Calculated properties

Q: What does B3LYP-D4/C-PCM give for the first transition state in the aqueous oxidation of the Si-P bond of SiH2(OH)-PH2 (a cluster model of phosphorus-doped silicon) by ClO⁻ (3 further explicit waters, etchant at 1 mol/L, multistep oxidation; at this point: Si-O forms)?
A: The Si–P distance to the leaving group is 2.270 Å, the absolute value of the imaginary frequency is 90 cm⁻¹, the bond-forming Si–O distance is 2.367 Å and the angle θ between the incipient bond and the bond to the leaving group (LG) is 81 °.